Simulation summary

rev-vdW-DF2 predicts that the band of the symmetric C-H stretch of CH3 bonded to C (the lower in wavenumber of 2 such; one mode per cell) at the reacting site before the step (O)2Hf(NEtMe)2* + H2O → (O)2Hf(NEtMe)(OH)* + HNEtMe (earlier: Hf(NEtMe)4 binds at O-H and loses NEtMe as HNEtMe, then the grafted group loses NEtMe as HNEtMe to another O-H) on amorphous SiO2 with a surface OH density of 4.1 nm⁻² (supercell cross-section 1.5 nm²) (remark: one small patch, and a learned potential made the glass) has a mean length of the stretching bonds of 1.106 Å.